Computed values

crystal	case	theory	remark	result
reaction Ir(acac)(CO)2* + O* → Ir(CH3C(O)CHC(CH2)O)(CO)2* + OH* on Ir(100)	acac: acetylacetonate	RPBE//rev-vdW-DF2	this method puts whole depositions too far uphill	reaction energy at infinite separation of the adsorbed species -0.69 eV
the reaction CH3CHNCH3* → CH3CNCH3* + H* on Al-terminated NiAl(100)	-	rev-vdW-DF2	not checked against measurements	reaction energy at infinite separation of the adsorbed species -0.19 eV
GaN(10-10) (clean surface)	etch step (*N)2(*NH)GaBr → the surface without it + GaBr(g) (GaBr leaving; once the site has reacted with 1 HBr), periodic slab with a lateral area of 0.99 nm²	r2SCAN+rVV10	not checked against measurements	ΔE_r (final state: separated products) 6.65 eV; energy required to desorb the volatile reaction product 3.17 eV
reaction Ni(tmeda)Cl2* → Ni(CH3N(CH3)CH2CHN(CH3)CH3)Cl2* + H* on Ni/Si-terminated NiSi(010) (axes b < a < c)	tmeda: tetramethylethylenediamine	rev-vdW-DF2	this method puts whole depositions too far uphill	reaction energy at infinite separation of the adsorbed species -0.13 eV
β-Si3N4(0001) with 6.0 NH2 and 6.0 NH per nm²	etch step (*N)2(*NH)SiF + HF(g) → (*N)2SiF2···*NH2 (HF adding across the Si-N back bond (to *NH), with a neighbouring group of the surface as the proton's relay), 1.50 nm² cell	r2SCAN+rVV10	not checked against measurements; other bonds change too	ΔE_rxn (separated reactants → product) 0.05 eV
reaction cyclo[CCHCHCHCH]* → CHCHCHCHC* on Si-terminated hexagonal MoSi2(10-11)	-	rev-vdW-DF2	not checked against measurements	reaction energy at infinite separation of the adsorbed species -0.22 eV
the reaction H2* + I* → HI* + H* on Al/Cu-terminated θ-CuAl2(101)	-	optB88-vdW//rev-vdW-DF2	not checked against measurements	reaction energy at infinite separation of the adsorbed species 1.26 eV
strained Si(001)-2x1:H (−1.5% in-plane, negative for compression)	reaction H* + H* → H2(g) (recombinative desorption; both atoms leave one Si atom) with both atoms from the first of two neighbouring top atoms that aren't dimerised (SiH-H and SiH-H), 2.29 nm² slab cell	r2SCAN+rVV10	not checked against measurements	reaction energy to the adsorbed products, before desorption 1.92 eV
reaction Co(EtCp)* → Co* + (EtCp)* on Co/Si-terminated CoSi2(110)	-	rev-vdW-DF2	this method puts whole depositions too far uphill	reaction energy at infinite separation of the adsorbed species -0.30 eV
the reaction CH2CHCH* → CHCHCH* + H* on Al/Cu-terminated η2-CuAl(001) (axes b < c < a)	-	optB88-vdW//rev-vdW-DF2	not checked against measurements	reaction energy at infinite separation of the adsorbed species 0.29 eV
SiO2(101) surface in the α-cristobalite phase with a silanol number of 4.9 OH/nm² (single silanols)	etch step (*O)3Si(CH3) + Cl(g) → (*O)3Si(CH2•) + HCl(g) (Cl• taking H), periodic slab with a lateral area of 1.63 nm²	HSE06-D3(BJ)//r2SCAN+rVV10	not checked against measurements; the product is barely a minimum; without the halogen atom's spin-orbit coupling	energy of reaction from infinitely separated reactants to surface-bound products prior to desorption -0.27 eV
the reaction Ta((CH3)3CN)(N(CH3)2)3* → Ta(CH3C(CH2)(CH3)N)(N(CH3)2)3* + H* on N-terminated ε-TaN(10-11)	-	r2SCAN+rVV10//rev-vdW-DF2	this method puts whole depositions too far uphill	reaction energy at infinite separation of the adsorbed species -0.82 eV
N2H4* → 2 NH2* on O-precovered Ru(10-15) (8.9 O/nm²)	simulation cell of 1.35 nm² in the surface plane	optB88-vdW//rev-vdW-DF2	not checked against measurements; the layer rearranges into a higher form than its reference, and a lower one may exist; the search may have missed a lower arrangement of the layer	reaction energy at infinite separation of the adsorbed species -1.42 eV
the reaction CCCHCHCC* → CHCHCC* + C2* on Si/Ti-terminated Ti5Si3(0001)	-	optB88-vdW//rev-vdW-DF2	not checked against measurements; the program warned about an electronic state; an adsorbed atom has sunk below the surface	reaction energy at infinite separation of the adsorbed species -1.99 eV
the reaction cyclo[CH(O)CH2CH2CHCHCH2CH2CH]* → cyclo[CCH(O)CH2CH2CHCHCH2CH2]* + H* on Rh(100)	-	r2SCAN+rVV10//rev-vdW-DF2	not checked against measurements	reaction energy at infinite separation of the adsorbed species -0.72 eV
otherwise adsorbate-free Ge(001)-(2×1)	reaction SnH2* → SnH* + H* (decomposition of an adsorbed fragment; the group's H moves to a surface Ge atom that is bonded to its site) bridging neighbouring atoms of two dimers in one row (Ge and Ge), 2.56 nm² slab cell	HSE06-D3(BJ)//r2SCAN+rVV10	not checked against measurements; a state with two lone dangling bonds may have a lower, spin-polarized form; the surface rearranged as it relaxed	energy of reaction -0.87 eV
reaction Pt(CH3)3(Cp)* → Pt(cyclo[CCHCHCHCH])(CH3)3* + H* on Pt(111)	-	RPBE//rev-vdW-DF2	this method puts whole depositions too far uphill; an adsorbate's ring lies on the surface, and has nearly left its metal; a pose with a barely broken bond is lower	reaction energy at infinite separation of the adsorbed species -0.66 eV
reaction Al(Me-amd)I* → Al(Me-amd)* + I* on Al-terminated Ni2Al3(10-11)	Me-amd: N,N'-dimethylacetamidinate	RPBE//rev-vdW-DF2	this method puts whole depositions too far uphill	reaction energy at infinite separation of the adsorbed species 0.24 eV
F-covered W(110) (0.9 F atoms per nm² on the terrace)	etch step *WOF2 + *F → WOF3(g) (the W is an adatom, and takes F from the terrace), lateral cell area of 1.13 nm²	RPBE//r2SCAN+rVV10	not checked against measurements; the open-shell product is less sure	net reaction energy after product desorption 3.08 eV; reaction energy of the product desorption step 2.90 eV; E_des (from the most stable adsorbed form found) 3.22 eV
elementary step SiF3I* → SiF3* + I* on the Si-terminated ZrSi2(021) surface, axes c < a < b	-	rev-vdW-DF2	not checked against measurements	reaction energy at infinite separation of the adsorbed species -1.77 eV
amorphous SiC:H dielectric whose H atomic fraction is 42% (represented by Si40C44H60)	reaction Si-C + HBr → Si-Br + H-C of one molecule with one Si-C bond, avg. over 3 typical bond sites	rev-vdW-DF2 on r2SCAN+rVV10 geometries	the same calculation in r2SCAN+rVV10 missed its lab check on reaction energies; the glass is a bond-switching model; many such bonds gave no path	overall reaction energy from the free gas molecule and guest-free glass to the product (negative if downhill) 1.29 eV
fluorinated wurtzite ZnO(10-10), with 11.9 F per nm²	ligand transfer F* + MoO2Cl2 → Cl* + MoO2FCl, which hands Cl to a top Zn atom (originally bonded to 4 F and 1 O), 1.34 nm² cell	rev-vdW-DF2//r2SCAN+rVV10	not checked against measurements; other bonds change too; the surface is metastable, as it has a lower form	reaction energy from the deepest bound state found to the separated products 0.71 eV
a-Zn2SiO4	reaction Zn-O + HCl → Zn-Cl + H-O of one molecule with one Zn-O bond, for one 1.95 Å Zn–O linkage taken as typical, its attacked Zn having 4 bonds to O and its outgoing O having 1 to Si and 2 to Zn, at 109° and 135° to the linkage	r2SCAN+rVV10	this method missed its lab check on reaction energies; a learned potential made the glass; other bonds change too; the search is unsure in glasses with a metal; the molecule falls apart with no barrier	overall reaction energy from the free gas molecule and guest-free glass to the product (negative if downhill) 0.70 eV
hydroxylated α-Al2O3(0001), with 15.3 bridging OH per nm²	reaction O-H* + BEt3 → O-BEt2* + C2H6 (first ligand exchange), 1.37 nm² cell	r2SCAN+rVV10	not checked against measurements; other bonds change too	net energy change from isolated reactants to isolated products -1.25 eV; net energy change for adsorption plus surface reaction, starting from separated reactants and excluding product desorption -1.55 eV; energy cost of releasing the product molecule from the surface into the gas phase 0.29 eV